Simulation summary

1. Ni₂OS [#166]: PET-OMat-S (machine-learned potential) bulk modulus 130 GPa
2. LaAs [#194], B4-type starting model: DFT-PBE bulk modulus 50 GPa; vs experiment: LaAs (Fm-3m): bulk modulus = 92 GPa
3. cubic SnTe: SCAN bulk modulus 43 GPa; vs experiment: bulk modulus = 42 GPa (NaCl type, mean cation polyhedral modulus, equals crystal's by symmetry)
4. InAl₂P₃ [#119]: DFT-PBEsol bulk modulus 80 GPa